With PBEsol, we obtain for the Nb_{V} defect (6-fold site) in Ni₆V₇ (space group No. 166) (1 out of 28) a density of states within about 0.4 eV of the Fermi energy of 1.226 states/eV per atom.
Calculations on Cu₄Pd (space group No. 12) with MEAM (force field) yield an arithmetic mean of the Voigt and Reuss shear moduli of 50.44 GPa, a VRH Young's modulus of 136.6 GPa, a C11 of 209.1 GPa, a C12 of 118.4 GPa, a C13 of 138.9 GPa and a C33 of 193.7 GPa.
Calculations on PdMnS₂ (11-20) (space group No. 166) (slab thickness = 9.3 Å) with PBEsol+DMFT yield a largest persistent d-electron local moment in the paramagnet of 3.886 μB and a maximum instantaneous local moment of a d shell of 4.011 μB.
Calculations on the (10-10) surface of Nb2FeGa3 (space group P63/mmc) (13.1 Å film) with HSE06 yield a net magnetic moment μ of 0.41 μB/atom.